DFT results

r2SCAN predicts that one nitrogen atom captured by a single vacancy in cubic Ag (space group Fm-3m) (N next to 5 Ag) (remark: not checked against measurements; a site further from the vacancy may bind it more) has an interstitial N–vacancy binding energy without zero-point correction (positive = attractive) of 0.09 eV and a vacancy trapping energy of interstitial nitrogen with zero-point correction (positive when trapping is favorable) of 0.10 eV.